{"compound": "SiN2", "space_group": "No. 205", "method": "DD-RSH-CAM", "theoretical widest band gap in the vicinity of the Fermi level [eV]": 7.530, "theoretical E_LUMO − E_HOMO [eV]": 7.530}
{"compound": "RhIn5", "space_group": "No. 51", "system": "Sn(In) (site 1 of 4), site fraction 1/20", "method": "hybrid DFT (HSE06)", "substitutional energy [eV]": 0.15}
{"compound": "Sc6RuBi2", "space_group": "No. 189", "system": "Ru(Bi)^{0}, vs. pure elements, 27 atoms/cell", "method": "PET-MAD-S 1.6 (machine-learned potential)", "defect formation enthalpy ΔH_f [eV]": 1.22}
{"compound": "Ba2AgZn3In4", "space_group": "P-4m2", "system": "neutral H interstitial, 30-atom cell", "method": "DFT (r2SCAN)", "largest atomic shift in the host crystal [angstrom]": 0.294}
{"compound": "CsPbTlBr6", "space_group": "P312", "system": "(11-20) surface, 11.3 Å film", "method": "HSEsol+SOC", "theoretical minimum direct energy gap [eV]": 2.408}
{"compound": "RbHgF2Br", "space_group": "No. 11", "method": "hybrid DFT (HSE06)", "remark": "doubtful: it includes the strain energy of another functional's geometry", "ΔE_f [eV atom⁻¹]": -1.75}
{"compound": "EuMg2SiGe", "space_group": "No. 63", "method": "PET-OMat-S (machine-learned potential)", "S-wave velocity of the polycrystalline material [km s⁻¹]": 2.555, "Debye temperature from elastic constants [K]": 300.7}
{"compound": "In2GaAl2As5", "space_group": "No. 119", "system": "Hg(Al), site fraction 1/6", "method": "DFT (PBEsol)", "remark": "doubtful: it relaxed to a cell whose proportions differ from the given one's by over 8%", "substitutional energy [eV]": 1.68}
{"compound": "In2Ga2STe5", "space_group": "No. 8", "method": "PET-OMat-S (machine-learned potential)", "softest optical mode frequency at q = 0 (negative if unstable) [cm-1]": 23.97}
{"compound": "Cs2TaF2Br4", "space_group": "No. 12", "method": "SevenNet-0 (machine-learned potential)", "remark": "without LO-TO splitting", "top zone-centre optical mode [cm-1]": 544}
{"compound": "stishovite (SiO2)", "space_group": "P42/mnm", "system": "Re substituting for Si, 1 in 16", "method": "DFT (r2SCAN)", "remark": "doubtful", "substitutional energy [eV]": 6.48}
{"compound": "Ba3In5", "space_group": "P63/mmc", "system": "neutral Ba vacancy (14-fold site), 32-atom cell", "method": "hybrid DFT (HSE06)", "D(E) averaged from about 0.4 eV below to about 0.4 eV above E_F [states/eV per atom]": 0.455}
{"compound": "RbSr2BiO5", "space_group": "No. 71", "method": "DFT (PBEsol)", "theoretical minimum direct energy gap [eV]": 1.409}
{"compound": "platinum ditelluride", "space_group": "No. 164", "system": "Ti(Pt), x_Ti = 25%", "method": "DFT (r2SCAN)", "remark": "doubtful: the average over energy may be far from the value at the Fermi level itself, and can even change the other way", "D(E) averaged from about 0.4 eV below to about 0.4 eV above E_F [states/eV per atom]": 0.333}
{"compound": "Nb8Au", "space_group": "No. 139", "method": "DFT (PBEsol)", "softest optical mode frequency at q = 0 (negative if unstable) [cm-1]": 98.59}
{"compound": "MgGaAlSe2S2", "space_group": "No. 5", "method": "DFT (LDA)", "ΔE_f [eV atom⁻¹]": -1.00}
{"compound": "Ru5Rh", "space_group": "No. 12", "system": "v(Ru)^{0} (site 5 of 5), Rh-rich limit, 36-atom supercell", "method": "DFT (PBEsol)", "defect formation enthalpy ΔH_f [eV]": 3.09}
{"compound": "(10-10)-oriented RuCo3 surface", "space_group": "No. 164", "system": "11.1 Å thick film", "method": "mBEEF", "total magnetic moment per atom [Bohr magnetons per atom]": 1.35}
{"compound": "NbWSe2Te2", "space_group": "No. 8", "system": "Bi(Se) (site 1 of 4), x_Bi = 6.25%", "method": "r2SCAN+rVV10", "D(E) averaged from about 0.4 eV below to about 0.4 eV above E_F [states/eV per atom]": 0.526}
{"compound": "(010)-oriented dibarium silicate surface", "space_group": "No. 11", "system": "8.5 Å thick film", "method": "HLE16", "E_vac − E_CBM [eV]": 2.02}
{"compound": "W4SnS10", "space_group": "No. 8", "system": "2D sheet, 1 layer thick", "method": "r2SCAN+D3(BJ)", "mean NN distance [angstrom]": 2.418, "thickness excluding van der Waals radii [angstrom]": 3.126, "a-axis lattice constant [angstrom]": 3.237, "length of lattice vector b [angstrom]": 28.85}
{"compound": "(11-20)-oriented RbHgBiBr6 surface", "space_group": "No. 149", "system": "3.7 Å thick film", "method": "DFT (LDA)", "remark": "doubtful: it includes the strain energy of another functional's geometry", "surface energy per unit area [J/m2]": 0.27}
{"compound": "(10-10)-oriented CrRhAs surface", "space_group": "No. 189", "system": "11.1 Å thick film", "method": "DFT (PBEsol)", "remark": "not the ground state", "vacuum work function [eV]": 4.46}
{"compound": "Mo3WPt8", "space_group": "No. 71", "method": "PET-OMat-S (machine-learned potential)", "K_0 [GPa]": 266}
{"compound": "Sc4Al3N7", "space_group": "No. 8", "system": "v(Sc)^{0} (site 1 of 4), vs. pure elements, 42 atoms/cell", "method": "DFT (LDA)", "remark": "doubtful: it includes the strain energy of another functional's geometry", "defect formation enthalpy ΔH_f [eV]": 9.41}
{"compound": "CsCdTlCl6", "space_group": "No. 149", "method": "DFT (PBEsol)", "theoretical minimum direct energy gap [eV]": 2.476}
{"compound": "CdHg2ZnS4", "space_group": "No. 121", "method": "DFT (PBEsol)", "remark": "without LO-TO splitting", "top zone-centre optical mode [cm-1]": 299}
{"compound": "FeCoPd2P2", "space_group": "No. 115", "system": "Ag(Pd), site fraction 1/8", "method": "DFT (PBEsol)", "substitutional energy [eV]": 1.05}
{"compound": "(110)-oriented Tl2ReCl2Br4 surface", "space_group": "No. 12", "system": "17.2 Å thick film", "method": "DFT (r2SCAN)", "remark": "not the ground state", "ionization energy [eV]": 6.10}
{"compound": "K2Ir2Te3Se", "space_group": "No. 8", "method": "DFT (r2SCAN)", "remark": "doubtful", "conduction-band effective mass [m0]": 0.30}
{"compound": "antiperovskite Sr3SnO", "space_group": "No. 221", "system": "Ag(Sr), site fraction 1/24", "method": "DFT (r2SCAN)", "remark": "doubtful", "substitutional energy [eV]": 1.83}
{"compound": "In3GaAl2As6", "space_group": "No. 8", "system": "Al(In)^{0} (site 1 of 3), vs. pure elements, 36 atoms/cell", "method": "OFR2", "remark": "doubtful: it includes the strain energy of another functional's geometry", "defect formation enthalpy ΔH_f [eV]": -0.44}